According to TASK, near-interface Ga_As in an Al<sub>2</sub>O<sub>3</sub>/GaAs(001) stack with an As-terminated GaAs surface (6.5 Å into the GaAs from interface 2, the lower As-terminated (001) face of GaAs against Al2O3, at a site bonded to 4 Ga) (remark: one site in one model; the same calculation in HSE06 missed its lab check) has a trap energy E<sub>T</sub> − E<sub>V</sub> for the -1/-2 transition, with respect to the GaAs valence band of 0.74 eV.
At the HISS level, a near-interfacial O vacancy in the HfO<sub>2</sub>/GaAs(001) heterostructure (Ga-terminated substrate) (4.4 Å into the amorphous HfO2 from interface 2, the lower cation-terminated (001) face of GaAs against HfO2, at a site bonded to 3 Hf) (remark: one site in one model; one charge is only metastable; a lower structure may be missing; the same calculation in HSE06 missed its lab check) shows a trap energy E<sub>T</sub> − E<sub>V</sub> for the +2/+1 transition, with respect to the GaAs valence band of 1.77 eV.